Computed values

With r2SCAN+rVV10 with HSE06 band edges, we obtain for a Mg vacancy in tetragonal AgMg2AlTe4 (space group I-42m) (growth conditions giving the lowest defect formation energy) (remark: further charges may be stable) a formation energy with Fermi level in mid gap of 0.82 eV.